Computed values

Co [Fm3̄m], [010] step on the (100) surface, unreconstructed, one layer high, from the vicinal (301) surface with terraces 5.2 Å wide by PBEsol -> step relaxation energy per period (unrelaxed minus relaxed) 61 meV, excess broken bonds over the flat terrace per repeat unit of the step edge (bond length ≤ 2.94 Å) 2, translational period parallel to the ledge 3.46 Å, ledge height 1.73 Å